Calculated properties

compound; space group; method; result
tetragonal Zr₂Ni₉Sb; P4/mmm, No. 123; DFT (r2SCAN); worst-axis resistivity scaling figure of merit ρ_0 × λ 60.8 ×10⁻¹⁶ Ω m²
Mg4Sn3; Immm; DFT (r2SCAN); worst-axis resistivity scaling figure of merit ρ_0 × λ 12.7 ×10⁻¹⁶ Ω m²
orthorhombic TaNb₄B₆; Cmmm, No. 65; DFT (r2SCAN); worst-axis resistivity scaling figure of merit ρ_0 × λ 13.9 ×10⁻¹⁶ Ω m²
hexagonal MgAg₂Ga; P6₃/mmc, No. 194; DFT (r2SCAN); worst-axis resistivity scaling figure of merit ρ_0 × λ 20.9 ×10⁻¹⁶ Ω m²
trigonal YAgAu₂Zn₂; P3̄m1, No. 164; DFT (r2SCAN); worst-axis resistivity scaling figure of merit ρ_0 × λ 15.2 ×10⁻¹⁶ Ω m²
tetragonal HfMn₄Pt₁₅; P4/mmm, No. 123; DFT (r2SCAN); "worst-axis resistivity scaling figure of merit ρ_0 × λ 15.2 ×10⁻¹⁶ Ω m²; current spin polarisation P 11 %"
tetragonal ScNiBC; P4/nmm, No. 129; DFT (r2SCAN); worst-axis resistivity scaling figure of merit ρ_0 × λ 35.4 ×10⁻¹⁶ Ω m²
monoclinic Ca₃MgN₂; C2/m, No. 12; r2SCAN+rVV10; worst-axis resistivity scaling figure of merit ρ_0 × λ 232 ×10⁻¹⁶ Ω m²
hexagonal NbCrGe; P6̄2m, No. 189; DFT (r2SCAN); "worst-axis resistivity scaling figure of merit ρ_0 × λ 36.9 ×10⁻¹⁶ Ω m²; current spin polarisation P -11 %"
Rh2FeSb; I4/mmm; DFT (r2SCAN); "worst-axis resistivity scaling figure of merit ρ_0 × λ 13.8 ×10⁻¹⁶ Ω m²; current spin polarisation P 52 %"
monoclinic SrCa₂ScSe₄; P2/m, No. 10; r2SCAN+rVV10; worst-axis resistivity scaling figure of merit ρ_0 × λ 34.6 ×10⁻¹⁶ Ω m²
monoclinic Ba₂Al₂Ge₂P; C2/m, No. 12; DFT (r2SCAN); worst-axis resistivity scaling figure of merit ρ_0 × λ 47.7 ×10⁻¹⁶ Ω m²
Ca3YAg4; P4/mmm; DFT (r2SCAN); worst-axis resistivity scaling figure of merit ρ_0 × λ 12.3 ×10⁻¹⁶ Ω m²
orthorhombic Ba₂RhAg; Amm2, No. 38; DFT (r2SCAN); worst-axis resistivity scaling figure of merit ρ_0 × λ 182 ×10⁻¹⁶ Ω m²
monoclinic MnPd₄In; C2/m, No. 12; DFT (r2SCAN); worst-axis resistivity scaling figure of merit ρ_0 × λ 21.1 ×10⁻¹⁶ Ω m²
orthorhombic CaPtP; Pmc2₁, No. 26; DFT (r2SCAN); worst-axis resistivity scaling figure of merit ρ_0 × λ 660 ×10⁻¹⁶ Ω m²
tetragonal MnCoIr₂; I4̄m2, No. 119; DFT (r2SCAN); worst-axis resistivity scaling figure of merit ρ_0 × λ 17.8 ×10⁻¹⁶ Ω m²
tetragonal Sc₃Ir₄Zn; P4/mmm, No. 123; DFT (r2SCAN); worst-axis resistivity scaling figure of merit ρ_0 × λ 17.1 ×10⁻¹⁶ Ω m²
Ca2N; R-3m; r2SCAN+rVV10; worst-axis resistivity scaling figure of merit ρ_0 × λ 311 ×10⁻¹⁶ Ω m²
tetragonal MgW₂Ir₃; P4/mmm, No. 123; DFT (r2SCAN); worst-axis resistivity scaling figure of merit ρ_0 × λ 10.6 ×10⁻¹⁶ Ω m²
orthorhombic Sc₃Si₅; Fdd2, No. 43; DFT (r2SCAN); worst-axis resistivity scaling figure of merit ρ_0 × λ 30.6 ×10⁻¹⁶ Ω m²
SrIrIn3; Pnma; DFT (r2SCAN); worst-axis resistivity scaling figure of merit ρ_0 × λ 35.1 ×10⁻¹⁶ Ω m²
monoclinic MgNiSn₃; C2/m, No. 12; DFT (r2SCAN); worst-axis resistivity scaling figure of merit ρ_0 × λ 34.4 ×10⁻¹⁶ Ω m²
tetragonal Y₅PtCu₄; P4/mmm, No. 123; DFT (r2SCAN); worst-axis resistivity scaling figure of merit ρ_0 × λ 18.6 ×10⁻¹⁶ Ω m²